Computed values

Within PET-OMAD-S (machine-learned potential), In1 Sn4 Sr1 in Immm is found to have a G$_H$ of 17.63 GPa, a Young's modulus E in the Hill approximation of 46.00 GPa, a ν$_{VRH}$ of 0.305, a longitudinal sound velocity v$_l$ (polycrystalline) of 3.070 km s⁻¹, an isotropic aggregate V$_S$ of 1.627 km s⁻¹ and a Debye temperature from elastic wave velocities of 178.0 K.
Ge substituting for O in geikielite (MgTiO3) in R-3 (1 in 24) was studied in DFT-HSE06, where its calculated largest gap near E$_F$ equals 2.849 eV and its calculated occupied-unoccupied gap equals 1.772 eV. As measured, undoped MgTiO3 (R-3) has a band gap of 3.7 eV (298 K).